{"formula": "Ag1 Au2 Cu1 Sc2", "sg": "I4/mmm, #139", "xc": "PET-MAD-S 1.6 (machine-learned potential)", "remark": "without LO-TO splitting", "highest phonon wavenumber at q = 0 (without LO–TO splitting) [1/cm]": 240}
{"formula": "Ge1 Pb4 Te5", "sg": "Immm, #71", "case": "with the lattice vectors of Pb4SnTe5", "xc": "r2SCAN+rVV10", "calculated energy gap [eV]": 0.8}
{"formula": "F6 Sn1 Sr1", "sg": "Fm-3m, #225", "xc": "r2SCAN+SOC", "remark": "doubtful", "hole effective mass (harmonic mean over directions) [mₑ]": 6.163}
{"formula": "ZrPtSn", "sg": "F-43m", "case": "+1.5% uniaxial strain along [001]", "xc": "HSE06 hybrid DFT", "calculated energy gap [eV]": 1.3}
{"formula": "CsLiTiF6", "sg": "P312", "xc": "SevenNet-0 (machine-learned potential)", "remark": "without LO-TO splitting", "highest phonon wavenumber at q = 0 (without LO–TO splitting) [1/cm]": 580}
{"formula": "tin(IV) oxide", "sg": "Pnma, #62", "case": "with the lattice vectors of PbO2", "xc": "r2SCAN meta-GGA", "calculated energy gap [eV]": 0.8, "lab value": "unstrained SnO2 (rutile, P42/mnm): band gap = 3.7 eV"}
{"formula": "Al2 Ru3 W1", "sg": "P4/mmm, #123", "xc": "optB88-vdW", "calculated energy gap [eV]": 0.0}
{"formula": "Al5 As2 Sb3", "sg": "I-4m2, #119", "xc": "r2SCAN meta-GGA", "remark": "without LO-TO splitting", "highest phonon wavenumber at q = 0 (without LO–TO splitting) [1/cm]": 360}
{"formula": "Pd1 Ta1", "sg": "P4/nmm, #129", "case": "+3% (001) biaxial strain, out-of-plane dimension fixed", "xc": "PET-OMat-S (machine-learned potential)", "remark": "without LO-TO splitting", "highest phonon wavenumber at q = 0 (without LO–TO splitting) [1/cm]": 169}
{"formula": "Ag1 Al1 Li2", "sg": "F-43m, #216", "xc": "DFT (PBEsol)", "resistivity ρ at 300 K [μΩ·cm]": 7}
{"formula": "MgAg2GeSe4", "sg": "I-42m", "case": "on the lattice of MgAg2SnSe4", "xc": "r2SCAN meta-GGA", "average nearest-neighbour interatomic distance [Å]": 2.515, "mean bond length between the Ge site and its 4 nearest neighbours [Å]": 2.412}
{"formula": "Co1 Sc4", "sg": "I4/m, #87", "case": "under biaxial strain of +0.5% in the (100) plane", "xc": "DFT (PBEsol)", "remark": "without LO-TO splitting", "highest phonon wavenumber at q = 0 (without LO–TO splitting) [1/cm]": 239}
{"formula": "NiAuIn", "sg": "Imma", "xc": "DFT-LDA", "calculated energy gap [eV]": 0.0}
{"formula": "Ga4CO4", "sg": "I-4", "case": "+1% uniaxial strain along [110]", "xc": "GFN1-xTB (tight binding)", "average volume per atom [Å^3/atom]": 14}
{"formula": "C2 Ge1 Ta4 Zn1", "sg": "P-6m2, #187", "xc": "DFT (PBEsol)", "average volume per atom [Å^3/atom]": 14}
{"formula": "Hf1 La2 Mg1 O6", "sg": "C2/m, #12", "xc": "r2SCAN+D3(BJ)-ATM", "remark": "without LO-TO splitting", "highest phonon wavenumber at q = 0 (without LO–TO splitting) [1/cm]": 723}
{"formula": "chalcopyrite silver selenogallate", "sg": "I-42d, #122", "xc": "PET-OMAD-S (machine-learned potential)", "bulk modulus B0 [GPa]": 57, "lab value": "bulk modulus = 59.8 GPa (chalcopyrite)"}
{"formula": "Bi2 O7 Si2", "sg": "C2/m, #12", "case": "at 12 gigapascals", "xc": "GW (G0W0 from r2SCAN)", "calculated energy gap [eV]": 4.4}
{"formula": "H2 S1 Sr2", "sg": "I4/mmm, #139", "xc": "AFQMC", "cohesive energy Ec [eV/atom]": 3.503}
{"formula": "monoclinic AgCNS", "xc": "r2SCAN meta-GGA", "remark": "doubtful: it relaxed to a cell whose proportions differ from the given one's by over 8%", "total (electronic + ionic) dielectric constant": 11}
{"formula": "Ba1 Cs2 Sn2 Te4", "sg": "C2/m, #12", "xc": "HSE06 hybrid DFT", "min. optical phonon freq. at Γ (imag. as negative) [1/cm]": 30.34}
{"formula": "CaY2Te3", "sg": "P-3m1", "xc": "SevenNet-l3i5 (machine-learned potential)", "min. optical phonon freq. at Γ (imag. as negative) [1/cm]": 61.16}
{"formula": "C6 Ge1 Si5", "sg": "P-4m2, #115", "xc": "M11", "calculated energy gap [eV]": 6.9}
{"formula": "Bi1 Rh1 Ti1", "sg": "F-43m, #216", "xc": "PET-OMAD-S (machine-learned potential)", "isotropic shear modulus μ (Hill approximation) [GPa]": 45.79, "polycrystalline Young's modulus (Hill) [GPa]": 123.2, "elastic constant C11 [GPa]": 199.5, "elastic constant C12 [GPa]": 99.84, "elastic constant C44 [GPa]": 43.29, "Hill-averaged Poisson ratio": 0.346}